We ran DFT-PBEsol on C at the (11-22)[1-100] symmetric tilt grain boundary in hcp Ru (one solute atom per 0.95 nm²) (remark: the same calculation in r2SCAN missed its lab check) and found that its segregation energy from an interstitial site in bulk Ru (negative if bound) (most stable site) is -0.98 eV.